[HSE06] Ar2Hg (P-3m1): calculated band gap = 2.09 eV
[r2SCAN] Ga2Ti5C3 (R-3m, #166): calculated band gap = 0.00 eV
[HSE06] Pb3P4O13 (P-1): calculated band gap = 5.46 eV
[HSE06] dolomite-type MgSnB2O6: calculated band gap = 5.84 eV
[DD-r²SCANH with spin-orbit coupling] fergusonite lutetium orthoniobate: calculated band gap = 6.01 eV
[r2SCAN] Ba3Lu4P6O24 (P21, #4): calculated band gap = 5.61 eV
[r²SCAN+rVV10] ZrSrAs (I4/mmm, #139): calculated band gap = 0.00 eV
[HSE06] BaAg3CuS3 (Cmcm): calculated band gap = 2.19 eV
[r²SCAN+rVV10] rock-salt LaP (Fm-3m): calculated band gap = 0.05 eV
[r²SCAN+rVV10] PbCs4O3 (P21, #4): calculated band gap = 2.27 eV
[GW (G₀W₀@r²SCAN)] LiCl3 (C2/m, #12), start: r²SCAN: calculated band gap = 4.55 eV
[HSE06] MgBaGe (Pnma, #62): calculated band gap = 0.35 eV
[r²SCAN+rVV10] MgWO4 (C2/m): calculated band gap = 4.11 eV [observed: MgWO4 (wolframite, P2/c): band gap = 4.06 eV (direct, optical absorption)]
[HSE06] Sr2La2P3H (P4/mmm): calculated band gap = 0.00 eV
[r2SCAN] Hf2ScSi2 (P4/mbm, #127): calculated band gap = 0.00 eV
[r2SCAN] PbIn3Ag2 (Fmm2, #42): calculated band gap = 0.00 eV